Compound	Symmetry	Theory	Result
K2Nb2MoO9	Cm	DFT (r2SCAN)	net moment 0.00 μB per atom
RhPd8Pb	No. 38	DFT (PBE)	density 12.06 g/cm³; cohesive energy 3.90 eV/atom; states at Fermi level 1.36 per eV per atom
Pb6Nb2S11	No. 147	DFT (r2SCAN)	density 4.98 g/cm³; energy above competing phases 100 meV/atom; cohesive energy 3.99 eV/atom
defect chalcopyrite HgAl2Te4	-	hybrid DFT (HSE06)	calculated band gap 1.92 eV
AgTiTe2	No. 164	optB86b-vdW	density 7.04 g/cm³; energy above competing phases 153 meV/atom; states at Fermi level 0.38 per eV per atom
LuMgBC2	No. 129	DFT (r2SCAN)	net moment 0.00 μB per atom
KC4N3	R-3c	DFT (r2SCAN)	density 1.62 g/cm³; energy above competing phases 284 meV/atom; cohesive energy 5.62 eV/atom
Gd3TlB4	P-6m2	DFT (r2SCAN)	shear modulus 61.3 GPa; Young's modulus 153 GPa